First-principles data

When Cu$_3$Au(111) [Pm$\bar{3}$m] on top of PbO(100) [Pbcm] is calculated with r2SCAN+rVV10 (remark: this method failed a lab check: work of separation), the work of separation is 0.79 J/m².
We ran r2SCAN+rVV10 with HSE06 band edges on BaSe$_3$(101) [P$\bar{4}$2$_1$m] contacted by MoC(10$\bar{1}$1) [P$\bar{6}$m2] (remark: this method failed a lab check: a barrier's change between two metals on one substrate) and found that its Schottky barrier Φ$_n$ is 1.00 eV and its Schottky barrier Φ$_p$ is 0.86 eV.
When Fm-3m ScSb(100) on R-3m B6P(10-11) is calculated with r2SCAN+rVV10 with HSE06 band edges (remark: this method failed a lab check: a barrier's change between two metals on one substrate), the Schottky barrier Φ$_n$ is 1.60 eV and the Schottky barrier Φ$_p$ is 1.60 eV.
We ran r2SCAN+rVV10 with HSE06 band edges on F-43m BN(100) on Fm-3m CrN(100) and found that its hole barrier from BN into CrN is -0.62 eV and its electron barrier from CrN into BN is 3.56 eV.
We ran r2SCAN+rVV10 on LaMg(111) [Pm$\bar{3}$m] on top of PtSe$_2$(0001) [P$\bar{3}$m1] and found that its work of separation is 3.38 J/m², its closest atomic contact across the interface is 2.52 Å and its contact potential difference Φ(LaMg) − Φ(PtSe$_2$) is -1.53 eV.
When Hf$_3$Ge$_2$(110) [P4/mbm] on top of ZnTiO$_3$(10$\bar{1}$4) [R$\bar{3}$] is calculated with r2SCAN+rVV10, the closest atomic contact across the interface is 1.99 Å and the interface dipole potential is 0.02 eV.
When crystalline Hf$_3$TaC$_4$ on a-ZrO$_2$, with 4.5 O/nm² at the interface is calculated with r²SCAN (remark: a learned potential made the glass; this method failed its lab check), the EWF is 3.298 eV.
We ran r2SCAN+rVV10 on LaOBr(001) [P4/nmm] on top of Ag(100) [Fm$\bar{3}$m] (remark: an idealized interface; this method failed its lab check) and found that its static (relaxed-ion) inverse interfacial capacitance is 1.7 m²/F and its EOT increase with ions allowed to relax is 0.6 Å.